Calculated properties

- aluminum grain-boundary diffusion along the CSL Σ5 (310)[001] symmetric tilt boundary in face-centred cubic rhodium: GGA-PBEsol (remark: the same calculation in r2SCAN missed its lab check) E_seg relative to the most stable bulk Rh site (negative = bound) -0.21 eV